* ramsdellite titanium(IV) oxide, at 5 GPa: PBEsol calculated min. direct gap 2.783 eV [expt.: TiO2 (anatase, I41/amd) at ambient pressure: smallest direct gap 3.5 eV]
* RbMg4P2As (P4/mmm), +1.2% uniaxial strain parallel to [100]: HSE06 calculated min. direct gap 2.125 eV, total energy per atom referenced to zero strain 0.971 meV per atom, stress along the uniaxial loading direction (positive for tension) 1.025 GPa
* SiSn (P63mc): GLLB-SC calculated min. direct gap 0.853 eV
* SrSnSe2 (Cm): HSE06 calculated min. direct gap 0.783 eV
* Si2C3 (I-4m2), at 5 GPa: HSE06 calculated min. direct gap 2.559 eV
* AgTeO3 (P21/m): HSE06 calculated min. direct gap 3.076 eV
* Y2ScInN4 (Cmmm), at 2 GPa: HSE06 calculated min. direct gap 1.900 eV
* CsIn3Br4 (Cmmm), on the lattice of TlIn3Br4: HSE06 calculated min. direct gap 2.157 eV
* GeSi2 (P3m1): HISS calculated min. direct gap 1.936 eV
* Ga3PSb2 (Pmm2): CAM-B3LYP calculated min. direct gap 2.930 eV
* Ga4AlP4Sb (Imm2), -2% biaxial strain in the (001) plane: rSCAN calculated min. direct gap 1.019 eV
* AgSnBr3 (P1): ωB97X calculated min. direct gap 7.749 eV